First-principles data

Crystal & Symmetry & System & Method & Remark & Formation energy at +2% (001) biaxial strain relative to the unstrained crystal, charge state +1, Fermi level at the valence band maximum [meV] \\
\hline
ordered Hf0.5Zr0.5O2 & No. 7 & scandium–tungsten defect pair (ScHf–WHf), ordered alloy, ground-state structure in each charge state & HSE & it may have changed its form; not checked against measurements & -88 \\